rhombohedral PbSnSeTe (R3m) by DFT-LDA => theoretical band gap 0.25 eV
Zr₂S₂SeTe, V_S⁰ (site 1 of 2) in a sheet, 36-atom cell, chemical potentials of the pure elements by r²SCAN (remark: doubtful: it includes the strain energy of another functional's geometry) => defect formation energy 3.80 eV
rhombohedral MnBiSbTe₄ (R3m), two-dimensional structure, number of layers: 2 by DFT-LDA (remark: doubtful) => ionization potential 4.54 eV
tetragonal silicon disulfide (I4̄2d), V_Si⁰, periodic cell with 24 atoms by HSE06@PBE => theoretical widest gap near the Fermi level 3.105 eV, theoretical gap between filled and empty levels 3.105 eV
lead, (0001)-cut slab, approximately 12 Å thick, with Ge on the outermost Pb sites by GGA-PBE => work function 4.57 eV
trigonal PdNiIn₃ (P3m1) by GGA-PBEsol => energy of formation -0.34 eV per atom
Si2GeN4 (P21/m), (010) surface, 5.9 Å film by GGA-PBEsol => mean distance to the nearest neighbour 1.692 Å, distance between the film's outermost nuclei 4.953 Å, shortest distance between two atoms 1.614 Å
trigonal ordered InSe₀.₅S₀.₅ (P3̄m1), two-dimensional structure, number of layers: 2 by PBE+D3(BJ) => hole mass (harmonic mean over directions) 2.284 m_e
orthorhombic ordered Hf₀.₅Zr₀.₅O₂ (Cmmm) by GGA-PBE => lattice constant a 6.909 Å, lattice constant b 6.920 Å, lattice constant c 3.252 Å
trigonal GeBi₂Sb₂Te₇ (P3̄m1), Sb_Bi⁰, 36-atom cell, chemical potentials of the pure elements by GGA-PBEsol (remark: doubtful: it includes the strain energy of another functional's geometry) => defect formation energy 0.28 eV
rhombohedral BiSbSe₂Te (R3m), two-dimensional structure, number of layers: 2 by r2SCAN+rVV10 => theoretical band gap 0.90 eV [measured: bulk BiSbSe2Te (phase not stated): band gap = 0.3 eV (single crystal, approximate, bulk gap of topological insulator)]
orthorhombic CoNi₃Si₂ (Pmc2₁), Sb_Si (next to 4 Co and 6 Ni), 1 out of 8 by SevenNet-l3i5 (machine-learned potential) => substitution energy 1.90 eV
monoclinic AlInGa₆As₈ (Pm) by HSE03 => theoretical band gap 0.77 eV
triclinic SrCa₃Pd₄In₂ (P1) by DFT-LDA => density of states within about 0.4 eV of the Fermi level 0.430 states/eV per atom, energy of mixing from Sr2Pd2In and Ca2Pd2In in the C2/c structure 6.728 meV/atom
trigonal In₂GaP₃ (P3m1), (112̄0)-oriented surface, thickness t = 4.1 Å by optB88-vdW (remark: doubtful: it includes the strain energy of another functional's geometry) => surface energy 0.66 J/m²
cubic aluminum phosphide, (110)-oriented surface, thickness t = 7.8 Å by PET-MAD-S 1.6 (machine-learned potential) => surface energy 0.98 J/m²
monoclinic ordered W₀.₅Mo₀.₅Si₂ (C2/m), (100)-oriented surface, thickness t = 15.6 Å by AM05 (remark: doubtful: it includes the strain energy of another functional's geometry) => surface energy 2.87 J/m²
zinc-blende magnesium selenide, (110)-oriented surface, thickness t = 8.4 Å by rSCAN => electron affinity 3.22 eV
rhombohedral Si₂CGe (R3m), (112̄0)-oriented surface, thickness t = 7.0 Å by GGA-PBE (remark: doubtful: it includes the strain energy of another functional's geometry) => surface energy 1.08 J/m²
Zn3S2Se (P3m1), (11-20) surface, 5.8 Å film by GGA-PBE => theoretical smallest direct gap 2.341 eV
monoclinic Al₃NPSb (Cm) by MACE-MPA-0 (machine-learned potential) (remark: doubtful: it relaxed to a cell whose proportions differ from the given one's by over 8%) => energy of formation -0.51 eV per atom
rhombohedral potassium bismuthate (R3̄c), (112̄0)-oriented surface, thickness t = 9.1 Å by GGA-PBE => surface energy 0.65 J/m²
Mo₃Se₂S₄, two-dimensional structure by GGA-PBEsol => ionization potential 5.79 eV
HfZrSe3Te (Pm) by DFT-LDA (remark: doubtful) => density of states within about 0.2 eV of the Fermi level 0.170 states/eV per atom
Ni2GeSi (P21/m), (010) surface, 8.5 Å film by r²SCAN (remark: doubtful: it includes the strain energy of another functional's geometry) => surface energy 1.80 J/m²
cubic Mo₆RhNi (Pm3̄) by vdW-DF-cx => density of states within about 0.4 eV of the Fermi level 1.123 states/eV per atom
CoPdSi2 (P21), (001) surface, 9.2 Å film by r²SCAN => work function 4.81 eV
monoclinic Ca₄HfZr₃S₁₂ (Pm) by GGA-PBEsol => mean distance from Zr to its 6 nearest neighbours 2.548 Å, mean distance from Hf to its 6 nearest neighbours 2.531 Å
trigonal WSiC₂ (P3m1), Si_W⁰ (site 1 of 2), 32-atom cell, chemical potentials of the pure elements by vdW-DF-C09 (remark: doubtful: it includes the strain energy of another functional's geometry) => defect formation energy -0.30 eV
rhombohedral ordered In₀.₅Ga₀.₅Se (R3m), two-dimensional structure, layer number N = 1 by PET-MAD-S 1.6+D3(BJ) (machine-learned potential) => cleavage energy 0.30 J/m²
LaScTa2O8 (I-4) by GGA-PBE (remark: doubtful) => hole mass (harmonic mean over directions) 1.810 m_e
monoclinic Pt₃ZnSO₅ (Pm) by GGA-PBE => mean distance from O to its 3 nearest neighbours 2.098 Å, mean distance from S to its 3 nearest neighbours 2.225 Å